Simulation summary

Ru-adsorbed bcc Mo(110), 1 Ru atom per simulation cell, in-plane cell area 112 Å² by DFT (r2SCAN) => d(Mo–Ru), mean over bonds between added atoms and substrate 2.59 Å